Simulation summary

| compound | case | method | remark | maximum restoring force on the Cl atom [eV/Å] | outward z-displacement of Cl at max. force [angstrom] | exit angle relative to the surface normal as the chlorine breaks free [°] | E∥ of Cl as it clears the surface [eV] | Ek(slab) when the Cl gets clear of the surface [eV] | largest slab-atom displacement at the moment the ejected Cl comes clear [angstrom] |
|---|---|---|---|---|---|---|---|---|---|
| initially bare Cu(110), then modified (added Cl: 1.4 per nm²) | recoil ejection of Cl from the surface, kick along the outward normal to the Cl atom, which has 2 Cl-Cu bonds to the surface and is outermost, 0.72 nm² cell at 0 K, one trajectory after a recoil of 4.014 eV | r2SCAN molecular dynamics | the fragment may still share charge with the slab where its flight was stopped | 2.00 | 0.67 | 0 | 0.00 | 0.09 | 0.15 |